Computed values

With HSE06 on r²SCAN geometries, we obtain for a Ga atom (neighbours O at 1.85, 1.86 and 1.90 Å; nearest metal Ga at 2.87 Å; 1.68 Å from the defect) with the most spin in its sphere at an O vacancy (charge +1; the missing O was bonded to 3 Ga; nearest metals Ga at 1.7 Å, Ga at 2.0 Å, Ga at 2.3 Å, Ga at 3.1 Å and Ga at 3.6 Å) in amorphous Ga₂O₃ (a-Ga₂O₃) (remark: not checked against measurements; a learned potential made the glass; this method's Ga and In couplings were 30 to 70% too small in two measured radicals; the isotropic part lacks core polarization; this form is never the stable one in HSE06) an A_iso(⁶⁹Ga) of 1956 MHz, a ⁶⁹Ga principal HFCC (smallest in magnitude) of 1886 MHz, an intermediate-magnitude principal component of the gallium-69 hyperfine interaction of 1893 MHz and a largest-magnitude principal value of the ⁶⁹Ga hyperfine tensor of 2090 MHz.

Calculations on a Ga atom (neighbours O at 1.81, 1.85 and 1.94 Å; nearest metal Zn at 2.99 Å; 1.82 Å from the defect) with the most spin in its sphere at an O vacancy (charge +1; the missing O was bonded to 1 In, 1 Ga and 2 Zn; nearest metals Ga at 1.8 Å, Zn at 2.1 Å, Zn at 2.5 Å, In at 2.6 Å and Ga at 3.5 Å) in amorphous InGaZnO4 (cooled at 3 K/ps) with HSE06 on r²SCAN geometries (remark: not checked against measurements; a learned potential made the glass; it may ionize in a larger cell; this method's Ga and In couplings were 30 to 70% too small in two measured radicals; the isotropic part lacks core polarization; this form is never the stable one in HSE06) yield an A_iso(⁶⁹Ga) of 1422 MHz, a ⁶⁹Ga principal HFCC (smallest in magnitude) of 1366 MHz, an intermediate-magnitude principal component of the gallium-69 hyperfine interaction of 1369 MHz and a largest-magnitude principal value of the ⁶⁹Ga hyperfine tensor of 1532 MHz.

Calculations on a Ga atom (neighbours O at 1.86, 1.86, 1.87 and 1.95 Å; nearest metal Ga at 3.05 Å; 4.72 Å from the defect) at an O vacancy (charge +1; the missing O was bonded to 2 Ga and 1 Zn; nearest metals Ga at 1.8 Å, Ga at 2.1 Å, Zn at 2.4 Å, Ga at 2.8 Å and Ga at 3.2 Å) in non-crystalline Ga-Zn oxide of metal composition Ga:Zn = 5:1 with r²SCAN (remark: not checked against measurements; a learned potential made the glass; this method's Ga and In couplings were 30 to 70% too small in two measured radicals; the isotropic part lacks core polarization; this form is never the stable one in HSE06) yield an A_iso(⁶⁹Ga) of 214 MHz, a ⁶⁹Ga principal HFCC (smallest in magnitude) of 210 MHz, an intermediate-magnitude principal component of the gallium-69 hyperfine interaction of 211 MHz and a largest-magnitude principal value of the ⁶⁹Ga hyperfine tensor of 222 MHz.